## gaseous GeBr3I, name: tribromoiodogermane
CCSD(T)//ωB97X-D3(BJ) results
remark: not checked against measurements
adiabatic ionization energy (AIE): 9.76 eV
adiabatic electron affinity EA_ad: 2.33 eV

## gaseous WF5(NHtBu), name: (tert-butylamido)pentafluorotungsten
ωB97M-V//ωB97X-D3(BJ) results
remark: not checked against measurements; the ion is at best metastable
adiabatic ionization energy (AIE): 9.34 eV